Simulation summary

Fe 3-atom cluster on dimerized Si(100)-(2×1) carrying a single H on every dimer atom, most stable structure found, including reactions with the surface by rev-vdW-DF2 (remark: the same calculation in r2SCAN+rVV10 missed its lab check; an atom lies within the surface; it reacts with the surface, and a lower structure may well be missing) → E_b/n relative to isolated adatoms (positive = attractive) 0.24 eV, E_form per atom (vs. bulk metal) 1.44 eV, average binding energy per atom of the supported cluster, free-atom reference (positive = bound) 3.60 eV
third transition state in the aqueous cleavage of the Si-P bond of SiF3-PH2 (a cluster model of phosphorus-doped silicon) by F⁻, 3 further explicit waters, etchant at 1 mol/L, associative path; at this point: Si-P breaks and 3 H transfers by ωB97M-V/SMD//B3LYP-D4 → Si–P(leaving group) Wiberg bond index 0.60, IAO charge on the central Si atom 1.82 e, IAO atomic charge on the departing P atom -0.24 e
interstitial hydrogen in amorphous indium hafnium oxide (In:Hf = 5:1) by HSE06 + transition-state theory with r2SCAN prefactors (remark: a learned potential made the glass; the activation energy is too high, to judge by measurements on In-Ga-Zn oxides) → inter-sample standard deviation of the diffusivity activation energy, charge state +1, between 100 and 400 °C 0.22 eV
β-Si₃N₄(0001) covered with NH₂ (6.0 nm⁻²) and NH (6.0 nm⁻²), band of the rock of CH3 bonded to Si (the 2nd highest in wavenumber of 3 such; one mode per cell) at the reacting site after the step N-H* + SiMe3Cl → N-SiMe2Cl* + CH4, cell covering 1.5 square nanometres by HSE06-D3(BJ) (remark: not checked against measurements; the product may have lower forms) → IR intensity per cell with the field normal to the surface 2.6 km/mol
gaseous Mg(OH), name: hydroxomagnesium by binary-encounter-Bethe (BEB) theory on G0W0 levels//ωB97X-D3(BJ) (remark: not checked against measurements) → Maxwellian-averaged ionization rate coefficient at an electron temperature of 2 eV 7e-16 m³/s, Maxwellian-averaged ionization rate coefficient at an electron temperature of 3 eV 3.6e-15 m³/s, Maxwellian-averaged ionization rate coefficient at an electron temperature of 5 eV 1.5e-14 m³/s, Maxwellian-averaged ionization rate coefficient at an electron temperature of 10 eV 5.5e-14 m³/s
Ti(N(CH3)2)4 adsorbed on Si-terminated C54-TiSi2(111) precovered with 7.7 CH3 per nm², 1.82 nm² of surface per periodic cell by optB88-vdW//rev-vdW-DF2 (remark: the same calculation in rev-vdW-DF2 missed its lab check on clean surfaces; the surface itself rearranges) → E_ad (negative = bound) -0.81 eV
zinc-blende GaAs in F-43m, Pd migration by the interstitial mechanism, path: the lowest for long-range travel, charge 0 by DFT-r2SCAN (remark: an unconfirmed saddle) → migration energy 0.12 eV
gaseous GeCl2I2, name: dichlorodiiodogermane by binary-encounter-Bethe (BEB) theory on G0W0 levels//ωB97X-D3(BJ) (remark: not checked against measurements) → σ_ion (total, electron impact, 12 eV) 1.16 Å², σ_ion (total, electron impact, 15 eV) 4.59 Å², σ_ion (total, electron impact, 20 eV) 9.88 Å², σ_ion (total, electron impact, 30 eV) 16.2 Å², σ_ion (total, electron impact, 50 eV) 20.2 Å², σ_ion (total, electron impact, 70 eV) 20.2 Å²